TiCu3 (P63/mmc) was studied in r2SCAN meta-GGA, where its D_calc equals 7.77 g cm⁻³, its energy relative to competing phases equals 176 meV atom⁻¹, its cohesive energy (E_coh) equals 4.02 eV per atom and its Fermi-level density of states equals 0.38 per eV per atom.
Cu5FeS4 (R3m, #160) was studied in r2SCAN meta-GGA, where its D_calc equals 5.20 g cm⁻³ and its cohesive energy (E_coh) equals 3.90 eV per atom. When Cu5FeS4 (bornite, Pbca) is measured, the density is 5.1 g/cm³ (average for mineral).
Within r2SCAN meta-GGA, CuLiNiSi (F-43m, #216) is found to have a D_calc of 5.99 g cm⁻³, an energy relative to competing phases of 25 meV atom⁻¹, a cohesive energy (E_coh) of 4.03 eV per atom and a Fermi-level density of states of 0.36 per eV per atom.
Within r2SCAN+rVV10, Sr2IrSi (R3m) is found to have a D_calc of 5.30 g cm⁻³, an energy relative to competing phases of 14 meV atom⁻¹, a cohesive energy (E_coh) of 4.64 eV per atom and a Fermi-level density of states of 0.81 per eV per atom.
BrGe16MoSi31Sn15 (P1, #1) was studied in r2SCAN meta-GGA, where its D_calc equals 4.28 g cm⁻³, its energy relative to competing phases equals 206 meV atom⁻¹ and its cohesive energy (E_coh) equals 3.94 eV per atom.
C16Ge8Ta11Ti9 (R-3m, #166) was studied in r2SCAN meta-GGA, where its D_calc equals 9.54 g cm⁻³, its energy relative to competing phases equals 29 meV atom⁻¹, its cohesive energy (E_coh) equals 7.14 eV per atom and its Fermi-level density of states equals 0.29 per eV per atom.
stannite Cu2HgGeTe4 (I-42m) was studied in r2SCAN meta-GGA, where its D_calc equals 6.59 g cm⁻³, its energy relative to competing phases equals 1 meV atom⁻¹, its cohesive energy (E_coh) equals 2.80 eV per atom and its Fermi-level density of states equals 0.03 per eV per atom. In the lab, Cu2HgGeTe4 (I-42m) shows a density of 6.743 g/cm³ (tetragonal, calculated from X-ray cell).
Within r2SCAN+U, KNi2O4 (P21/m, #11) is found to have a D_calc of 4.19 g cm⁻³.
Within r2SCAN meta-GGA, Si4TaTi3 (Pm, #6) is found to have a D_calc of 6.13 g cm⁻³, an energy relative to competing phases of 17 meV atom⁻¹, a cohesive energy (E_coh) of 5.79 eV per atom and a Fermi-level density of states of 0.47 per eV per atom.
Within r2SCAN+U, CoO12Rb2Te3 (C2/m, #12) is found to have a D_calc of 4.59 g cm⁻³ and an energy relative to competing phases of -31 meV atom⁻¹.
Within r2SCAN meta-GGA, GeNi3Sn (R-3m, #166) is found to have a D_calc of 8.65 g cm⁻³, an energy relative to competing phases of 29 meV atom⁻¹, a cohesive energy (E_coh) of 4.44 eV per atom and a Fermi-level density of states of 0.61 per eV per atom.
MnMo2O12Sc2 (Pbcn, #60) was studied in r2SCAN meta-GGA, where its D_calc equals 3.00 g cm⁻³, its energy relative to competing phases equals 73 meV atom⁻¹ and its cohesive energy (E_coh) equals 5.78 eV per atom.